Simulation summary

Formula & Space group & Case & Theory & Remark & Result & lab value \\
\hline
In$_{6}$Se$_{5}$S & Cm & isolated sheet, 1 ML & PET-OMat-S+D3(BJ) (machine-learned potential) & - & cleavage energy 0.3 J/m² & - \\
WMo$_{3}$Te$_{8}$ & Imm2 & neutral vacancy on the tellurium sublattice (V$_{\mathrm{Te}}$) (site 3 of 4), 24-atom simulation cell & HSE06@PBE & - & calculated widest gap near the Fermi level 0.574 eV; calculated gap between filled and empty levels 0.574 eV & - \\
orthorhombic La$_{2}$Ti$_{2}$O$_{7}$ & Cmc2$_{1}$ & titanium-site indium (In$_{\mathrm{Ti}}$) (site 2 of 2), 1/8 substitution & DFT (PBEsol) & - & net spin moment of the cell 1 μB; largest spin moment on one atom 0.412 μB & - \\
ScAlN2 & C2/m & (100) surface, 6.6 Å film & DFT (PBE) & - & surface energy 1.0 J/m² & - \\
CoNiO4 & P2/m & sheet, 2 layers & PBE+D3(BJ) & - & work function 7.7 eV & - \\
CoPd$_{2}$Ni & Pmm2 & (110) surface plane, d$_{slab}$ = 8.5 Å & DFT (PBEsol) & - & mean distance to the nearest neighbour 2.467 Å; distance between the film's outermost nuclei 6.509 Å; shortest distance between two atoms 2.427 Å & - \\
anhydrite (CaSO$_{4}$) & Cmcm & calcium-site indium (In$_{\mathrm{Ca}}$), 1/8 substitution & DFT (PBEsol) & - & calculated widest gap near the Fermi level 3.407 eV; calculated gap between filled and empty levels 0.405 eV & - \\
Li$_{2}$AuP & P6$_{3}$/mmc & (0001) surface plane, d$_{slab}$ = 11.7 Å & DFT (PBE) & - & surface energy 0.4 J/m² & - \\
CaCu$_{5}$ & P6/mmm & neutral antisite copper on the calcium sublattice (Cu$_{\mathrm{Ca}}$), 36-atom simulation cell & DFT (PBEsol) & - & mean outward shift of the defect site's first shell of neighbours -0.082 Å; largest shift of a host atom 0.309 Å & - \\
In$_{4}$TeSe$_{2}$S & Cm & isolated sheet, number of layers: 2 & PBE+D3(BJ) & doubtful & electron affinity 4.3 eV & - \\
Ti$_{3}$Co$_{4}$Al$_{5}$ & Pm & neutral vacancy on the aluminum sublattice (V$_{\mathrm{Al}}$) (site 2 of 5), 24-atom simulation cell & AM05 & - & density of states within about 0.4 eV of the Fermi level 0.739 states/eV per atom & - \\
ZrN & P6$_{3}$/mmc & - & PET-OMAD-S (machine-learned potential) & - & formation energy -1.9 eV per atom & ZrN (B1, Fm-3m): formation enthalpy = -365.5 kJ/mol \\